Calculated properties

When an isolated pair of neutral Mn and Zn atoms (lowest electronic state found, head-on collision, by centre-of-mass energy) is calculated with scalar-relativistic LDA (remark: not checked against measurements), the distance of closest approach r0 at E = 1000 eV is 0.527 Å and the distance of closest approach r0 at E = 3000 eV is 0.3735 Å. When the magnesium–xenon neutral-atom pair in isolation (lowest state found, impact parameter b = 0, vs. Ecm) is calculated with scalar-relativistic ωB97M-V (remark: not checked against measurements), the distance of closest approach r0 at E = 1 eV is 2.657 Å, the distance of closest approach r0 at E = 3 eV is 2.213 Å, the distance of closest approach r0 at E = 10 eV is 1.787 Å, the distance of closest approach r0 at E = 30 eV is 1.429 Å, the distance of closest approach r0 at E = 100 eV is 1.054 Å and the distance of closest approach r0 at E = 300 eV is 0.789 Å.